First-principles data

1. amorphous InGaZnO4, Ga atom (neighbours O at 1.89, 1.90, 1.93 and 1.94 Å; H at 1.76 Å; nearest metal Zn at 2.81 Å; 1.76 Å from the defect) at interstitial H (charge -1; as H on metal; nearest metals Ga at 1.8 Å, In at 2.0 Å, Ga at 2.9 Å, In at 2.9 Å and In at 3.0 Å): r²SCAN (remark: not checked against measurements; a learned potential made the glass; usually not the lowest form at this charge; without the cell's charged background, about 0.2 eV higher per unit of positive charge; with the core hole its sign may differ) initial-state Ga 1s core-level shift (CLS) from the mean Ga binding energy in the defect-free film 0.17 eV, defect-induced initial-state shift in the Ga 1s binding energy of the same atom -0.12 eV
2. amorphous In-Ga-Zn oxide (In:Ga:Zn = 2:3:1), Ga atom (bonded to 5 O; 2.63 Å from the defect) at an O vacancy (charge +2; the missing O was bonded to 1 In and 2 Ga; nearest metals In at 2.1 Å, Ga at 2.3 Å, Ga at 2.5 Å, Ga at 2.6 Å and Ga at 3.5 Å): r²SCAN (remark: not checked against measurements; a learned potential made the glass; without the cell's charged background, about 0.2 eV higher per unit of positive charge; with the core hole its sign may differ) initial-state Ga 1s core-level shift (CLS) from the mean Ga binding energy in the defect-free film -0.21 eV, defect-induced initial-state shift in the Ga 1s binding energy of the same atom -0.23 eV
3. amorphous In-Ga-Zn oxide (In:Ga:Zn = 1:1:4), Ga atom (bonded to 4 O; 3.29 Å from the defect) at an O vacancy holding one H (charge +1; as H on metal; the missing O was bonded to 1 Ga and 2 Zn; nearest metals Ga at 1.7 Å, Zn at 1.9 Å, Zn at 2.9 Å, Ga at 3.4 Å and Zn at 3.4 Å): r²SCAN (remark: not checked against measurements; a learned potential made the glass; without the cell's charged background, about 0.2 eV higher per unit of positive charge; with the core hole its sign may differ) initial-state Ga 1s core-level shift (CLS) from the mean Ga binding energy in the defect-free film 0.02 eV, defect-induced initial-state shift in the Ga 1s binding energy of the same atom 0.07 eV
4. a-InGaZnO (In:Ga:Zn = 1:3:2), Ga atom (bonded to 4 O; 3.66 Å from the defect) at an O vacancy holding one H (charge -1; as H on metal; the missing O was bonded to 1 In, 1 Ga and 2 Zn; nearest metals Ga at 1.5 Å, Zn at 1.9 Å, Zn at 2.6 Å, In at 2.7 Å and Ga at 3.6 Å): r²SCAN (remark: not checked against measurements; a learned potential made the glass; it may ionize in a larger cell; metals trap two of the electrons, and in HSE06 such forms are almost never as stable as charge +1; without the cell's charged background, about 0.2 eV higher per unit of positive charge; with the core hole its sign may differ) initial-state Ga 1s core-level shift (CLS) from the mean Ga binding energy in the defect-free film -0.17 eV, defect-induced initial-state shift in the Ga 1s binding energy of the same atom -0.12 eV